The (1 0 0) facet of CoB (cobalt monoboride) (space group Pnma, no. 62) (12.9 Å thick layer) was studied in DFT (PBE), where its mean nearest-neighbor separation equals 1.940 Å, its distance between the top and bottom atomic planes of the slab equals 11.81 Å and its min. internuclear distance equals 1.801 Å.

an Al5P3As2(11-20) slab (space group R3m, no. 160) (5.9 Å thick layer) was studied in PET-OMAD-S+D3(BJ) (machine-learned potential), where its E_surf equals 1.22 J/m^2.